With MACE-MPA-0 (machine-learned potential), we obtain for S substituting for O (4-fold site) in CaGeO3 perovskite (space group Pnma) (1 in 24) a substitution energy E_sub of 4.35 eV.
With HSE, we obtain for a gold atom occupying a platinum lattice site (Au_{Pt}) (12-fold site) in Pt3Ti5 (space group P-4m2, No. 115) (1/12 substitution) a substitution energy E_sub of 1.55 eV.
With PBEsol+SOC, we obtain for a lithium atom occupying an aluminum lattice site (Li_{Al}) in zincblende AlN (1/27 substitution) a total spin moment per cell of 1.998 μ_B, a largest atomic spin magnetic moment of 0.253 μ_B and a highest atom-resolved orbital moment m_L in absolute value of 0.001 μ_B.
Calculations on a gold atom occupying a copper lattice site (Au_{Cu}) (14-fold site) in Al6Cu2CoIr3 (space group Pmm2, No. 25) (1/8 substitution) with r²SCAN (remark: doubtful: it includes the strain energy of another functional's geometry) yield a substitution energy E_sub of 0.16 eV.
With GGA-PBEsol, we obtain for FeIr2Ni8 (space group C2/m) a density of electronic states g(E) within roughly 0.4 eV on either side of the Fermi level of 1.365 states/eV per atom, a spin polarization P close to the Fermi level of -18.84 %, an isotropic shear modulus μ (Hill approximation) of 110.3 GPa, an E_Hill of 287.4 GPa, a largest atomic spin magnetic moment of 2.886 μ_B and a Poisson's ratio (Hill) of 0.303.
Calculations on the (100) surface of In4GaP4As (space group Imm2) (6.2 Å film) with r2SCAN+D3(BJ) yield a surface formation energy of 0.88 J m⁻².
With HSE, we obtain for a sulfur atom occupying a fluorine lattice site (S_{F}) in RbCl2F (space group Cm, No. 8) (1/9 substitution) (remark: doubtful: it relaxed to a cell whose proportions differ from the given one's by over 8%) a substitution energy E_sub of 3.19 eV.
Calculations on neutral antisite beryllium on the zinc sublattice (Be_{Zn}) in ZnBeSe2 (space group P-4m2, No. 115) (vs. pure elements, 32 atoms/cell) with SevenNet-l3i5 (machine-learned potential) yield a defect formation energy of -0.12 eV.
With HSE, we obtain for a neutral zinc self-interstitial (Zn_{i}) in ZnCd3S4 (space group R3m, No. 160) (vs. pure elements, 32 atoms/cell) (remark: doubtful: it includes the strain energy of another functional's geometry) a defect formation energy of 3.00 eV.
With rev-vdW-DF2, we obtain for a (11-20)-oriented film of SnPbTe2 (roughly 9 Å in thickness, corresponding to a {110} face of the cubic parent) an electron affinity (EA) of 4.00 eV.
Calculations on neutral copper in an interstitial position (Cu_{i}) in hexagonal CdTe (Te-rich case, periodic cell with 36 atoms) with GGA-PBEsol (remark: doubtful) yield a defect formation energy of 1.71 eV.
With rev-vdW-DF2, we obtain for Sn3Ge3Si8 (space group R3m) a calculated energy gap between occupied and unoccupied states of 0.000 eV.
Calculations on Rh3MgB (space group Pm-3m, No. 221) with PET-OMAD-S (machine-learned potential) yield an isotropic shear modulus μ (Hill approximation) of 96.13 GPa, an E_Hill of 247.2 GPa, an elastic tensor component C11 of 385.7 GPa, an elastic tensor component C12 of 95.30 GPa, an elastic tensor component C44 of 72.52 GPa and a Poisson's ratio (Hill) of 0.285.
With HSE, we obtain for a (010)-oriented film of TiScGe4 (~9 Å thick, indexed on the ordered crystal's axes, outermost Sc replaced by La) a net spin moment of 0.06 Bohr magnetons per atom.
Calculations on N substituting for C (site 4 of 5) in NbWSi3C5 (space group P3m1) (1 in 20) with HSE yield a density of electronic states g(E) within roughly 0.4 eV on either side of the Fermi level of 0.232 states/eV per atom.
Calculations on a (010)-oriented ZnHgCdSe3 surface (space group Cm, No. 8) (film thickness 8.4 Å) with LDA yield an ionisation energy of 5.68 eV.